Calculations on gaseous BaI2 (name: barium diiodide) with ωB97M-V//ωB97X-D3(BJ) (remark: not checked against measurements) yield a vertical IP of 8.72 eV, an ionization energy (adiabatic, cation rearranged) of 7.83 eV and an electron affinity (adiabatic) of 1.09 eV.